Zn7Se6Te in Imm2, #44 was studied in r2SCAN+D3(BJ)-ATM, where its formation energy per atom equals -0.78 eV/atom.
Within PET-MAD-S 1.6 (machine-learned potential), RbLi2InBr6 in R-3, #148 is found to have an elastic constant C44 of 4.93 GPa, a max. Γ phonon freq. (computed cell) of 273.8 cm⁻¹, a ν (Hill average) of 0.279, a longitudinal sound velocity v_l (polycrystalline) of 2.628 km/s, a transverse elastic wave velocity in the polycrystal of 1.455 km/s and a Debye temperature from elastic wave velocities of 150.7 K.